DFT results

Crystal, Space group, System, Theory, Remark, Result
MoF3, R-3c, "(0001) surface, ending in half a plane of F over Mo, from the bulk band edges", HSE06, -, CBM depth below vacuum 3.61 eV
strontium lanthanum gallate (SrLaGaO4), "I4mm, no. 107", vacancy on the La sublattice (V(La)), r2SCAN with HSE06 band edges, -, number of unpaired electrons in the +1 charge state 2; number of unpaired electrons in the 0 charge state 1; number of unpaired electrons in the -1 charge state 0.00; number of unpaired electrons in the -2 charge state 1; number of unpaired electrons in the -3 charge state 0.00
zirconium triselenide (ZrSe3), "P2_1/m, no. 11", "As at the Se position (As(Se)), Wyckoff 2e, x = 0.61, y = 0.25, z = 0.83", r2SCAN+rVV10 with HSE06 band edges, -, "zero-phonon line energy E_ZPL for capture of an electron by the defect with charge 0 0.54 eV; structural relaxation energy after a defect of charge 0 captures an electron 0.22 eV; average phonon energy for electron capture in charge state 0 23 meV; lower bound on the Huang–Rhys factor S for electron capture in charge state 0 9.5; classical activation energy for non-radiative electron capture by a centre of charge 0 0.11 eV; free-to-bound emission peak (radiative electron capture, initial q = 0) 0.32 eV"
Ba8As5Se, I-4, "(101) surface, ending in As over Ba and Se", r2SCAN+rVV10, -, E_vac − EF 3.84 eV
Cu3Nb2O8(112), "P-1, no. 2", "outermost layer O, subsurface O", r2SCAN, -, energy of occupied surface states above the valence band maximum 0.13 eV; lowest empty surface level below the bottom of the conduction band 0.27 eV; isotropic surface stress f (tensile positive) 0.2 N/m
Ni3In, P63/mmc, "(10-10) surface, ending in In over Ni", r2SCAN, -, "shift of the outer In atoms toward the vacuum, relative to the slab midplane 0.06 Å"
Sr2CaP2, "Ibam, no. 72", O at the P position (O(P)), r2SCAN+rVV10 with HSE06 band edges, -, "spectral width of the emission at T = 300 K (h⁺ capture, initial q = 0) 0.39 eV"
RhSeBr, C2/m, -, r2SCAN+rVV10, -, bulk interlayer spacing 5.82 Å; minimum interlayer atom–atom distance 3.59 Å
wurtzite magnesium telluride, -, "native Mg interstitial (Mg(i)), under the most favorable growth conditions for the defect", r2SCAN+rVV10 with HSE06 band edges, -, formation energy for EF in the middle of the band gap 0.96 eV
alpha-bismuth orthoarsenate, -, vanadium at the Bi position, r2SCAN with HSE06 band edges, -, number of unpaired electrons in the +2 charge state 0.00; number of unpaired electrons in the +1 charge state 1; number of unpaired electrons in the 0 charge state 2; number of unpaired electrons in the -2 charge state 0.00; number of unpaired electrons in the -3 charge state 1; number of unpaired electrons in the -4 charge state 0.00
Mg3WN4, Pmn21, "W on Mg's site, site 4b at 0.25 0.33 0.5", HSE06, -, (4+/3+) thermodynamic transition level above the valence band edge 0.88 eV; (4+/3+) thermodynamic transition level below the conduction band edge 3.95 eV; (3+/2+) thermodynamic transition level above the valence band edge 1.60 eV; (3+/2+) thermodynamic transition level below the conduction band edge 3.23 eV; (2+/+) thermodynamic transition level above the valence band edge 2.16 eV; (2+/+) thermodynamic transition level below the conduction band edge 2.67 eV
Ba3MnSn2O9(0001), "P-3m1, no. 164", "outermost layer BaO3, subsurface Mn, from the bulk band edges", HSE06, -, CBM depth below vacuum 3.61 eV
BP1−xAsx (x = 0.508), "F-43m, no. 216", random solid solution, r2SCAN, -, volume 12.7 Å^3/atom
HfSnO4, "Cmmm, no. 65", vacancy on the Sn sublattice (V(Sn)), r2SCAN with HSE06 band edges, -, (3-/4-) thermodynamic transition level above the valence band edge 1.85 eV; (3-/4-) thermodynamic transition level below the conduction band edge 2.27 eV
MoxW1−xSe2 (x = 0.943), "R3m, no. 160", random solid solution, r2SCAN+rVV10, -, formation energy -0.75 eV per atom
MgCd2Se2S, Cmc21, "In on Cd's site, in the growth that favours it most", r2SCAN+rVV10 with HSE06 band edges, further charges may be stable, "formation energy (charge +1, Fermi level at VBM) -1.55 eV; formation energy (charge -1, Fermi level at VBM) 3.63 eV"
La3CuSiS7, "P6_3, no. 173", Cu antisite on the Si site (Cu(Si)), r2SCAN with HSE06 band edges, further charges may be stable, number of unpaired electrons in the 0 charge state 1; number of unpaired electrons in the -1 charge state 2; number of unpaired electrons in the -2 charge state 1; number of unpaired electrons in the -3 charge state 0.00
erbium monophosphide (ErP), "Fm-3m, no. 225", single manganese impurity atom, r2SCAN, it replaces Er; 4f moments left out, solution energy referenced to the solute chemical potential at saturation 1.47 eV; change in volume on solute incorporation -7.2 Å³ per solute atom; solute magnetic moment 4.2 Bohr magnetons
B4 zinc monoxide, -, defect pair of In at the Zn position and S at the O position (In(Zn)–S(O)), r2SCAN, -, lowest energy found at a separation of 3.23 Å relative to the nearest-neighbor pair (charge state +1) -0.30 eV; lowest energy found at a separation of 3.79 Å relative to the nearest-neighbor pair (charge state +1) -0.16 eV; lowest energy found at a separation of 4.57 Å relative to the nearest-neighbor pair (charge state +1) -0.08 eV
Zr2CO, R-3m, "(10-14) surface, ending in Zr2CO over Zr2CO", r2SCAN, -, surface energy σ 1.69 J m⁻²
La3MgAlS7(11-20), "P6_3, no. 173", "outermost layer La, subsurface LaS2, from the bulk band edges", HSE06, -, valence band maximum below the vacuum level 4.79 eV
K4Er3ScO8, "R-3m, no. 166", "vacancy on the O sublattice (V(O)), Wyckoff position 18h (0.16, 0.84, 0.56), at the chemical potential limit most favourable to the defect", r2SCAN with HSE06 band edges, further charges may be stable, "formation energy (charge +2, Fermi level at VBM) -4.52 eV; formation energy (charge +1, Fermi level at VBM) -1.82 eV; formation energy (charge 0, Fermi level at VBM) 2.39 eV"
C14H30CoN2O16(100), "P-1, no. 2", "outermost layer O, subsurface O and CH4O", r2SCAN+U+rVV10, -, surface energy σ 0.25 J m⁻²
silver metagermanate (Ag2GeO3), "P2_12_12_1, no. 19", "N at the O position (N(O)), site at 0.19 0.64 0.71, multiplicity 4, Wyckoff letter a", r2SCAN with HSE06 band edges, -, number of unpaired electrons in the +1 charge state 2
lithium tetrafluoroaurate (LiAuF4), "C2/c, no. 15", Li antisite on the Au site (Li(Au)), r2SCAN with HSE06 band edges, further charges may be stable, number of unpaired electrons in the 0 charge state 2; number of unpaired electrons in the -1 charge state 1; number of unpaired electrons in the -2 charge state 0.00
Cu2SiO3(100), "Imm2, no. 44", "outermost layer Cu2SiO3, subsurface Cu2SiO3", r2SCAN, -, calculated Eg(surface) 0.13 eV
Rh8Zn5B4(130), "Cmmm, no. 65", "outermost layer B, subsurface B and Rh", r2SCAN, -, E_vac − EF 5.09 eV
Ba2IrCu, "R3m, no. 160", -, r2SCAN+rVV10, -, volume 34.4 Å^3/atom
LaSb3O9, "Cmcm, no. 63", "N at the O position (N(O)), 8f lattice site located at 0, 0.16, 0.62", r2SCAN with HSE06 band edges, -, zero-phonon transition energy for hole capture by the q = -1 defect 2.41 eV; relaxation energy for hole capture in charge state -1 1.06 eV; mean energy of the phonons coupled to hole capture by a centre of charge -1 54 meV; lower limit of the Huang-Rhys parameter for hole capture at q = -1 19.6; classical barrier height Eb for nonradiative h⁺ capture at q = -1 0.43 eV; PL peak position for radiative hole capture by the -1 charge state 1.35 eV
zinc-blende indium monophosphide, "F-43m, no. 216", defect pair of Mg at the In position and N at the P position (Mg(In)–N(P)), HSE06, -, binding energy of the complex for EF at the VBM (energy released on pairing) 0.39 eV; binding energy of the complex for EF at midgap (energy released on pairing) 0.39 eV; binding energy of the complex for EF at the CBM (energy released on pairing) 0.39 eV; binding energy of the complex for neutral defects (energy released on pairing) 0.39 eV
cubic trimagnesium diphosphide, -, "S at the P position (S(P)), defect on 24d at 0.27, 0, 0.25, under the growth conditions where it forms most easily", r2SCAN with HSE06 band edges, -, "formation energy (charge +1, Fermi level at VBM) -1.28 eV; formation energy (charge 0, Fermi level at VBM) 0.92 eV"
Ti2Ni2AlBi, "I-42d, no. 122", O at the Bi position (O(Bi)), r2SCAN with HSE06 band edges, -, number of unpaired electrons in the +1 charge state 0.00; number of unpaired electrons in the 0 charge state 1; number of unpaired electrons in the -1 charge state 0.00; number of unpaired electrons in the -2 charge state 1